First-principles data

1. Pb₂TmSbO₆ in R3̄: r2SCAN average Bader volume per Pb atom 20.4 Å3, average Bader volume per Tm atom 11.8 Å3, average Bader volume per Sb atom 8.7 Å3, average Bader volume per O atom 13.2 Å3